First-principles data

formula  symmetry  functional  energy of formation [eV/atom]
perovskite CaPdH$_{3}$  -  DFT (r2SCAN)  -0.58
Cs$_{4}$RbI$_{5}$  I4/mmm  r2SCAN+rVV10  -1.75